Task: estimate the rev-vdW-DF2//r2SCAN+rVV10 result for the reaction O-Hf(NEtMe)3* + HCOOH → O-Hf(NEtMe)2(O2CH)* + HNEtMe (co-reactant's ligand exchange; following O-H* + Hf(NEtMe)4 → O-Hf(NEtMe)3* + HNEtMe; the grafted Hf is bonded to one O and one OH of the surface) on hydroxylated (101) surface of α-cristobalite SiO2, 4.9 OH nm⁻², all single silanols (1.63 nm² cell) (remark: r2SCAN+rVV10 missed its lab check on barriers; a higher saddle may lie on the way; a lower path may exist; other bonds change too; the saddle may be that of another motion).
Answer: reverse barrier (from the adsorbed products) 1.42 eV

Q: What does DFT-r2SCAN give for the point defect Sb_Ga in CuAu-ordered AlGaAs2 (an ordered alloy)?
A: The unpaired electrons (charge +2) is 0.0, the unpaired electrons (charge +1) is 1, the unpaired electrons (charge 0) is 0.0 and the local moment on the Sb atom (charge +1, in its PAW sphere) is 0.08 μB.

Task: estimate the optB86b-vdW on r2SCAN geometries result for the point defect Ta_i in Mo2N (dimolybdenum nitride) (space group I4_1/amd) (remark: not checked against measurements; the host's order may not be its lowest; the perfect host can distort, which makes this less sure; the whole cell distorts, so it may depend on the cell's size; a lower, rearranged form of the interstitial may be missing; it pushes an atom of Mo off its site).
Answer: solution energy (against bulk Ta) 5.71 eV

Task: estimate the CCSD(T)//ωB97X-D3(BJ) result for HONO → NO + OH (gas phase) (parent molecule: nitrous acid) (remark: not checked against measurements).
Answer: bond dissociation energy at 0 K 2.01 eV

Q: What does DFT-PBEsol give for Ru_4 supported on β-Si3N4 (10-10) with 4.5 NH2 per nm² and 4.5 NH per nm² (unreacted with the surface) (remark: the same calculation in r2SCAN+rVV10 missed its lab check; may include a change of the surface itself)?
A: The energy of the heaped or upright form less the flat-lying form is -1.08 eV.

Q: What does DFT-HSE06 give for the point defect Ba_Mg in MgO (magnesium oxide) (neutral)?
A: The distance from Ba to O (the 6 nearest O) is 2.33 Å and the stretching force constant between Ba and O (the 6 nearest O) is 9.3 eV/Å².

Task: estimate the r2SCAN+rVV10 result for one K atom on a free-standing trigonal-prismatic (1H) WSe2 monolayer missing two adjacent Se atoms from its upper face (remark: not checked against measurements).
Answer: barrier to pass through the sheet from where it lands (from above) 8.06 eV and barrier to pass through the sheet from where it lands (from below) 7.58 eV

Q: What does DFT-r2SCAN give for an O atom (bonded to 4 In; to 3 In without the defect; 2.42 Å from the defect) at interstitial H (charge -1; as H on metal; nearest metals In at 1.8 Å, In at 2.0 Å, In at 2.4 Å, In at 3.2 Å and In at 3.6 Å) in amorphous mixed oxide of indium, gallium and zinc in the atomic proportions 4:1:1 (remark: not checked against measurements; a learned potential made the glass; the structure isn't a minimum in HSE06; usually not the lowest form at this charge; includes a lasting rearrangement of the glass; without the cell's charged background, about 0.2 eV higher per unit of positive charge; with the core hole its sign may differ)?
A: The initial-state O 1s binding-energy shift (relative to its element's mean in the defect-free film) is -0.14 eV and the initial-state O 1s binding-energy shift (relative to the same atom without the defect) is -0.22 eV.